Simulation summary

rev-vdW-DF2 run on a-SiO2 (4.1 OH/nm²), band of the bend of OH bonded to Si (mixed with the motion of the slab's own bonds; the higher in wavenumber of 2 such; one mode per cell) at the reacting site before the step O-H* + Si2Cl6 → O-Si(SiCl3)Cl2* + HCl (SiCl3 = trichlorosilyl), 1.5 nm² cell (remark: not checked against measurements; one small patch, and a learned potential made the glass; less sure, as it couples to atoms that were held) finished: IR intensity per cell with the field normal to the surface = 87 km/mol
r²SCAN+rVV10 run on bare Si(001)-2×1, band of the rock of GeH2 bonded to two Ge (mixed with the wag of H bonded to Ge and Si; one mode per cell) at the reacting site after the step Ge2H6(g) → Ge2H5* + H* (at the two atoms of one dimer (bare Ge and bare Ge)), 2.4 nm² cell (remark: not checked against measurements; the product may have lower forms) finished: IR intensity per cell with the field normal to the surface = 0.8 km/mol